First-principles data

| crystal | space group | system | theory | remark | result |
|---|---|---|---|---|---|
| Σ5(310) boundary in copper decorated with boron and zirconium | - | - | VASP (PBEsol) | - | work of separation 3.91 J/m²; segregation energy -1.63 eV per solute; boundary expansion 1.29 Å |
| monoclinic ordered Mg₀.₅Zn₀.₅O | C2/m | - | r2SCAN | - | density 5.32 g/cm³; energy above competing phases 47 meV/atom; cohesive energy 4.47 eV/atom |
| cubic Nd₆Cu₁₆Al₇ | Fm3̄m | hydrogen interstitial (Hᵢ) | r2SCAN | 4f moments left out | binding energy of one added H atom 1.27 eV; volume that one added H atom takes up -2.2 Å³; change of the cell's net moment with one H atom added 0.00 μB |
| cubic Rb₄K₄I₇Br | P4̄3m | - | r2SCAN+rVV10 | - | magnetic moment 0.00 μB per atom |
| cubic CaPd₃ | Pm3̄m | - | r2SCAN | - | formation energy -0.52 eV per atom |
| Ga-doped 3C-SiC (10^19 cm⁻³) grown at 2200 °C with an anion share of 1 | - | - | Our DFT code (r2SCAN) | in holes, at the solubility limit | log10 of the doping limit per cm³ 20.05 |
| triclinic Ca₃Be₂F₁₀ | P1̄ | - | r2SCAN+rVV10 | - | magnetic moment 0.00 μB per atom |
| tetragonal Gd₂Ni₄GaP₃ | P4mm | - | r2SCAN | - | magnetic moment 0.01 μB per atom |
| HfN/2.2 nm HfO₂/0.7 nm SiO₂ gate stack with 3 C in the O layer | - | - | Our DFT code (PBE) | - | threshold voltage 0.295 V; log10 of the gate leakage -5.71 A/cm²; effective work function 4.51 eV; work of separation 8.74 J/m² |
| orthorhombic K₇LiSc₈Cl₁₆F₁₆ | Fmm2 | - | r2SCAN | - | electronic permittivity 2.52; lowest optical vibration at Γ 52 cm⁻¹; highest vibration at Γ, with the longitudinal shift 589 cm⁻¹ |
| Cs2W3P3 | P-6m2 | - | PBE | - | density 6.95 g/cm³; energy above competing phases 61 meV/atom; cohesive energy 4.93 eV/atom; states at Fermi level 0.64 per eV per atom |
| cubic NaCaSb | F4̄3m | - | r2SCAN+rVV10 | - | formation energy -0.94 eV per atom |